Calculated properties

Compound  System  Method  Remark  Result
HfO₂ on gallium-terminated (001) GaAs  model's 14 Ga atoms bonded to two As and two O in the GaAs in a stack  PBEsol on HSE06 geometries  atoms' shifts narrowly missed their lab check; one small model of the interface  mean initial-state Ga 2p binding-energy shift (relative to the mean line inside the GaAs) -0.50 eV; lowest initial-state Ga 2p binding-energy shift (relative to the mean line inside the GaAs) -0.68 eV; highest initial-state Ga 2p binding-energy shift (relative to the mean line inside the GaAs) -0.27 eV
amorphous HfO₂/amorphous InGaZnO₄ heterostructure  model's 12 Ga atoms bonded to four O in the amorphous InGaZnO4 in a stack  PBEsol on HSE06 geometries  atoms' shifts narrowly missed their lab check; one small model of the interface  mean initial-state Ga 2p binding-energy shift (relative to the mean line inside the amorphous InGaZnO4) -0.09 eV; lowest initial-state Ga 2p binding-energy shift (relative to the mean line inside the amorphous InGaZnO4) -0.59 eV; highest initial-state Ga 2p binding-energy shift (relative to the mean line inside the amorphous InGaZnO4) 0.32 eV
fully strained Al₀.₂₅Ga₀.₇₅As on (001) GaAs  model's 48 Ga atoms bonded to four As in the GaAs in a stack  PBEsol on HSE06 geometries  atoms' shifts narrowly missed their lab check; one small model of the interface; the alloy is an ordered stand-in  mean initial-state Ga 2p binding-energy shift (relative to the mean line inside the GaAs) 0.00 eV; lowest initial-state Ga 2p binding-energy shift (relative to the mean line inside the GaAs) 0.00 eV; highest initial-state Ga 2p binding-energy shift (relative to the mean line inside the GaAs) 0.01 eV
fully strained In₀.₅Ga₀.₅P on (001) GaAs  model's 16 Ga atoms bonded to two As and two P in the GaAs in a stack  PBEsol on HSE06 geometries  atoms' shifts narrowly missed their lab check; one small model of the interface; the alloy is an ordered stand-in  mean initial-state Ga 2p binding-energy shift (relative to the mean line inside the GaAs) 0.03 eV; lowest initial-state Ga 2p binding-energy shift (relative to the mean line inside the GaAs) 0.01 eV; highest initial-state Ga 2p binding-energy shift (relative to the mean line inside the GaAs) 0.06 eV
amorphous HfO₂/amorphous In₃GaZn₂O₈ heterostructure  model's 5 Ga atoms bonded to five O in the amorphous In3GaZn2O8 in a stack  PBEsol on HSE06 geometries  atoms' shifts narrowly missed their lab check; one small model of the interface  mean initial-state Ga 2p binding-energy shift (relative to the mean line inside the amorphous In3GaZn2O8) 0.01 eV; lowest initial-state Ga 2p binding-energy shift (relative to the mean line inside the amorphous In3GaZn2O8) -0.12 eV; highest initial-state Ga 2p binding-energy shift (relative to the mean line inside the amorphous In3GaZn2O8) 0.15 eV